DFT results

orthorhombic InZn2AgSr (100) surface (No. 44), slab thickness = 8.6 Å / optB86b-vdW / DOS within ~0.2 eV of E_F: 0.581 states/eV per atom
Ag4Al (I4/m), (110) surface, 4.5 Å film / PBEsol (remark: doubtful) / DOS within ~0.2 eV of E_F: 0.333 states/eV per atom
tetragonal Ni4Pd3Pt (No. 139) / optB86b-vdW+SOC / DOS within ~0.2 eV of E_F: 1.639 states/eV per atom / maximum spin magnetic moment on a single atom: 0.720 Bohr magnetons / largest absolute orbital contribution to an atom's magnetic moment: 0.114 Bohr magnetons
TaAu5, (10-10) film, about 13 Å thick ({11-20} on the underlying hexagonal axes), with Pd for the outermost Au / PBEsol / DOS within ~0.2 eV of E_F: 0.511 states/eV per atom
Y2Sb, (001) surface slab, roughly 8 angstroms thick / r2SCAN / DOS within ~0.2 eV of E_F: 0.818 states/eV per atom
monoclinic Sb3Te2Se2 (110) surface (No. 12), slab thickness = 12.2 Å / r2SCAN+D3(BJ)-ATM / DOS within ~0.2 eV of E_F: 0.251 states/eV per atom
orthorhombic Al5Ru6Mo (001) surface (No. 71), slab thickness = 6.3 Å / PBEsol / DOS within ~0.2 eV of E_F: 0.807 states/eV per atom
monoclinic Mo2V7 (100) surface (No. 12), slab thickness = 9.0 Å / AM05 / DOS within ~0.2 eV of E_F: 1.177 states/eV per atom
Ti2TaMo2 (R-3m), (0001) surface, 9.2 Å film / r2SCAN / DOS within ~0.2 eV of E_F: 1.256 states/eV per atom
Y2C electride (R-3m), (11-20) surface, 8.9 Å film / r2SCAN / DOS within ~0.2 eV of E_F: 0.959 states/eV per atom
Zr2ZnAl, (010) film, about 8 Å thick (on the ordered crystal's own axes), with Sn for the outermost Al / optPBE-vdW / DOS within ~0.2 eV of E_F: 1.206 states/eV per atom
hexagonal InCuCa (10-10) surface (No. 189), slab thickness = 19.1 Å / r2SCAN+SOC (remark: doubtful) / DOS within ~0.2 eV of E_F: 0.515 states/eV per atom